Simulation summary

Pd2PtSnTe4 (Pm), superlattice with 1/1 periodicity; PET-OMAD-S (machine-learned potential); highest zone-centre vibration of the computed cell: 193.8 cm⁻¹
S4SiTi (Cmmm); PET-OMAD-S (machine-learned potential); highest zone-centre vibration of the computed cell: 474.7 cm⁻¹
Hf2LaO6Rb (Amm2); SevenNet-0 (machine-learned potential); highest zone-centre vibration of the computed cell: 738.0 cm⁻¹
Co2Fe3MnPt2 (Amm2); SevenNet-0 (machine-learned potential) (remark: doubtful: it relaxed to a cell whose proportions differ from the given one's by over 8%); highest zone-centre vibration of the computed cell: 235.0 cm⁻¹
ordered InP0.5Sb0.5 (P-4m2); GGA-PBEsol; highest zone-centre vibration of the computed cell: 275.2 cm⁻¹
Mg3P2 (P-3m1); GGA-PBEsol; highest zone-centre vibration of the computed cell: 338.6 cm⁻¹
C4HfSi2Ti (P3m1), superlattice with 1/1 periodicity; MACE-MPA-0+D3(BJ) (machine-learned potential); highest zone-centre vibration of the computed cell: 705.4 cm⁻¹
As2In3P (Imm2); GGA-PBEsol; highest zone-centre vibration of the computed cell: 306.0 cm⁻¹
rock salt AgCl (Fm-3m); BLYP; highest zone-centre vibration of the computed cell: 75.81 cm⁻¹
HfTiN (Cmmm), 1 + 1 superlattice; SevenNet-l3i5 (machine-learned potential); highest zone-centre vibration of the computed cell: 497.2 cm⁻¹
HgPbMg2Se4 (P3m1), 1 + 1 superlattice; PET-OMAD-S (machine-learned potential); highest zone-centre vibration of the computed cell: 283.4 cm⁻¹
CoPd3SSeTe2 (P3m1), superlattice with 1/1 periodicity; PET-OMat-S (machine-learned potential); highest zone-centre vibration of the computed cell: 201.4 cm⁻¹
C2GePb4Sn (P3m1), superlattice with 1/1 periodicity; SevenNet-0 (machine-learned potential); highest zone-centre vibration of the computed cell: 431.4 cm⁻¹
BiNa2S3SbTe (Cm), superlattice with 1/1 periodicity; LDA (remark: doubtful); highest zone-centre vibration of the computed cell: 236.4 cm⁻¹
SSeW (P-6m2); PBE+D3(BJ); highest zone-centre vibration of the computed cell: 424.0 cm⁻¹
HfKLaO6Ti (Pm), superlattice with 1/1 periodicity; SevenNet-0+D3(BJ) (machine-learned potential); highest zone-centre vibration of the computed cell: 741.1 cm⁻¹